{"compound": "Na3SiS3", "space_group": "#14", "method": "r2SCAN shifted to the HSE06 gap", "zero-frequency electronic refractive index": 2.01, "electronic part of the relative permittivity (εel)": 4.05, "real part of the complex refractive index at 589 nm": 2.09, "long-wavelength birefringence": 0.078, "589 nm birefringence": 0.084, "Abbe number": 19}
{"compound": "C13H10F2N2O3", "space_group": "#2", "method": "r2SCAN+rVV10 shifted to the HSE06 gap", "zero-frequency electronic refractive index": 1.73, "electronic part of the relative permittivity (εel)": 3.01, "real part of the complex refractive index at 589 nm": 1.78, "long-wavelength birefringence": 0.378, "589 nm birefringence": 0.420, "Abbe number": 23}
{"compound": "Li2PaIrO6", "space_group": "R-3", "method": "r2SCAN shifted to the HSE06 gap", "zero-frequency electronic refractive index": 2.73, "electronic part of the relative permittivity (εel)": 7.44, "real part of the complex refractive index at 589 nm": 2.56, "long-wavelength birefringence": 0.377, "589 nm birefringence": 1.250, "direct optical absorption onset E_onset at 1 μm⁻¹ [eV]": 1.46}
{"compound": "Cs3Rb4NaCl8", "space_group": "#166", "method": "r2SCAN+rVV10 shifted to the HSE06 gap", "zero-frequency electronic refractive index": 1.56, "electronic part of the relative permittivity (εel)": 2.45, "real part of the complex refractive index at 589 nm": 1.58, "long-wavelength birefringence": 0.000, "589 nm birefringence": 0.000, "Abbe number": 48}
{"compound": "Ti8O13", "space_group": "#148", "method": "r2SCAN+U shifted to the HSE06 gap", "zero-frequency electronic refractive index": 2.35, "electronic part of the relative permittivity (εel)": 5.53, "real part of the complex refractive index at 589 nm": 2.87, "long-wavelength birefringence": 0.046, "589 nm birefringence": 0.211, "direct optical absorption onset E_onset at 1 μm⁻¹ [eV]": 1.84}
{"compound": "KMgRhF6", "space_group": "#74", "method": "r2SCAN shifted to the HSE06 gap", "zero-frequency electronic refractive index": 1.52, "electronic part of the relative permittivity (εel)": 2.31, "real part of the complex refractive index at 589 nm": 1.54, "long-wavelength birefringence": 0.070, "589 nm birefringence": 0.093, "Abbe number": 32}
{"compound": "Ba3Cr2NpO9", "space_group": "P-3m1", "method": "r2SCAN+U shifted to the HSE06 gap", "zero-frequency electronic refractive index": 2.27, "electronic part of the relative permittivity (εel)": 5.16, "real part of the complex refractive index at 589 nm": 2.41, "long-wavelength birefringence": 0.042, "589 nm birefringence": 0.067, "direct optical absorption onset E_onset at 1 μm⁻¹ [eV]": 2.79}
{"compound": "Rb2Cd2TeO6", "space_group": "C2/m", "method": "r2SCAN shifted to the HSE06 gap", "zero-frequency electronic refractive index": 1.80, "electronic part of the relative permittivity (εel)": 3.24, "real part of the complex refractive index at 589 nm": 1.83, "long-wavelength birefringence": 0.063, "589 nm birefringence": 0.070, "Abbe number": 33}
{"compound": "Rb2MgPa2Se6", "space_group": "#12", "method": "r2SCAN+rVV10 shifted to the HSE06 gap", "zero-frequency electronic refractive index": 2.15, "electronic part of the relative permittivity (εel)": 4.61, "real part of the complex refractive index at 589 nm": 2.26, "long-wavelength birefringence": 0.157, "589 nm birefringence": 0.222, "direct optical absorption onset E_onset at 1 μm⁻¹ [eV]": 2.31}
{"compound": "SbTeAt", "space_group": "P3m1", "method": "r2SCAN shifted to the HSE06 gap + SOC", "zero-frequency electronic refractive index": 4.68, "electronic part of the relative permittivity (εel)": 21.9, "real part of the complex refractive index at 589 nm": 4.23, "long-wavelength birefringence": 0.848, "589 nm birefringence": 0.759, "direct optical absorption onset E_onset at 1 μm⁻¹ [eV]": 0.41}
{"compound": "C6H16N2O6P2Pb", "space_group": "#15", "method": "r2SCAN shifted to the HSE06 gap + SOC", "zero-frequency electronic refractive index": 1.71, "electronic part of the relative permittivity (εel)": 2.91, "real part of the complex refractive index at 589 nm": 1.73, "long-wavelength birefringence": 0.038, "589 nm birefringence": 0.040, "Abbe number": 39}
{"compound": "Ag3WCl8", "space_group": "#21", "method": "r2SCAN+U+rVV10 shifted to the HSE06 gap", "zero-frequency electronic refractive index": 2.22, "electronic part of the relative permittivity (εel)": 4.91, "real part of the complex refractive index at 589 nm": 2.33, "long-wavelength birefringence": 0.085, "589 nm birefringence": 0.093, "direct optical absorption onset E_onset at 1 μm⁻¹ [eV]": 1.19}
{"compound": "BaTe4O9", "space_group": "#15", "method": "r2SCAN shifted to the HSE06 gap", "zero-frequency electronic refractive index": 2.02, "electronic part of the relative permittivity (εel)": 4.09, "real part of the complex refractive index at 589 nm": 2.08, "long-wavelength birefringence": 0.140, "589 nm birefringence": 0.159, "Abbe number": 25}
{"compound": "C14H9LaN2O10", "space_group": "P-1", "method": "r2SCAN+rVV10 shifted to the HSE06 gap", "zero-frequency electronic refractive index": 1.86, "electronic part of the relative permittivity (εel)": 3.46, "real part of the complex refractive index at 589 nm": 1.93, "long-wavelength birefringence": 0.491, "589 nm birefringence": 0.575, "Abbe number": 16}
{"compound": "Li2NpBr6", "space_group": "#162", "method": "r2SCAN+rVV10 shifted to the HSE06 gap", "zero-frequency electronic refractive index": 1.88, "electronic part of the relative permittivity (εel)": 3.55, "real part of the complex refractive index at 589 nm": 1.93, "long-wavelength birefringence": 0.033, "589 nm birefringence": 0.036, "Abbe number": 23}
{"compound": "Li2ThS3", "space_group": "#12", "method": "r2SCAN shifted to the HSE06 gap", "zero-frequency electronic refractive index": 2.32, "electronic part of the relative permittivity (εel)": 5.39, "real part of the complex refractive index at 589 nm": 2.44, "long-wavelength birefringence": 0.077, "589 nm birefringence": 0.088, "Abbe number": 15}
{"compound": "Co3IrSb12", "space_group": "#148", "method": "r2SCAN shifted to the HSE06 gap + SOC", "zero-frequency electronic refractive index": 4.74, "electronic part of the relative permittivity (εel)": 22.4, "real part of the complex refractive index at 589 nm": 5.73, "long-wavelength birefringence": 0.198, "589 nm birefringence": 0.114, "direct optical absorption onset E_onset at 1 μm⁻¹ [eV]": 0.52}
{"compound": "Sm(HCO2)3 (samarium(III) formate)", "space_group": "#160", "method": "r2SCAN shifted to the HSE06 gap", "zero-frequency electronic refractive index": 1.70, "electronic part of the relative permittivity (εel)": 2.90, "real part of the complex refractive index at 589 nm": 1.72, "long-wavelength birefringence": 0.018, "589 nm birefringence": 0.022, "Abbe number": 54}
{"compound": "Sn15Os3O14", "space_group": "Cm", "method": "r2SCAN shifted to the HSE06 gap", "zero-frequency electronic refractive index": 2.60, "electronic part of the relative permittivity (εel)": 6.75, "real part of the complex refractive index at 589 nm": 2.82, "long-wavelength birefringence": 0.076, "589 nm birefringence": 0.117, "direct optical absorption onset E_onset at 1 μm⁻¹ [eV]": 2.71}
{"compound": "K2CaEuSb2", "space_group": "#115", "method": "r2SCAN+rVV10 shifted to the HSE06 gap", "zero-frequency electronic refractive index": 2.31, "electronic part of the relative permittivity (εel)": 5.35, "real part of the complex refractive index at 589 nm": 2.58, "long-wavelength birefringence": 0.068, "589 nm birefringence": 0.153, "direct optical absorption onset E_onset at 1 μm⁻¹ [eV]": 1.86}
{"compound": "CrVO3", "space_group": "#1", "method": "r2SCAN+U shifted to the HSE06 gap", "zero-frequency electronic refractive index": 2.35, "electronic part of the relative permittivity (εel)": 5.53, "real part of the complex refractive index at 589 nm": 2.56, "long-wavelength birefringence": 0.056, "589 nm birefringence": 0.214, "direct optical absorption onset E_onset at 1 μm⁻¹ [eV]": 2.16}
{"compound": "KCu2CrCl8", "space_group": "#2", "method": "r2SCAN+U+rVV10 shifted to the HSE06 gap", "zero-frequency electronic refractive index": 1.85, "electronic part of the relative permittivity (εel)": 3.44, "real part of the complex refractive index at 589 nm": 1.92, "long-wavelength birefringence": 0.177, "589 nm birefringence": 0.229, "direct optical absorption onset E_onset at 1 μm⁻¹ [eV]": 2.86}
{"compound": "Li2PbMgO4", "space_group": "#119", "method": "r2SCAN shifted to the HSE06 gap", "zero-frequency electronic refractive index": 2.04, "electronic part of the relative permittivity (εel)": 4.16, "real part of the complex refractive index at 589 nm": 2.13, "long-wavelength birefringence": 0.078, "589 nm birefringence": 0.089, "direct optical absorption onset E_onset at 1 μm⁻¹ [eV]": 3.13}
{"compound": "SrP", "space_group": "#189", "method": "r2SCAN+rVV10 shifted to the HSE06 gap", "zero-frequency electronic refractive index": 2.60, "electronic part of the relative permittivity (εel)": 6.77, "real part of the complex refractive index at 589 nm": 3.10, "long-wavelength birefringence": 0.463, "589 nm birefringence": 0.932, "direct optical absorption onset E_onset at 1 μm⁻¹ [eV]": 1.90}